Computed values

At the HSE06 on r2SCAN geometries level, an O atom (bonded to 1 In, 1 Ga and 1 Zn at 1.81 to 2.16 Å) in amorphous InGaZnO4 quenched at 3 K/ps (pristine structure from quench run 3) (remark: such values missed their lab check; a learned potential made the glass) shows a ¹⁷O quadrupole coupling C_Q (eQV_zz/h) of 5.66 MHz.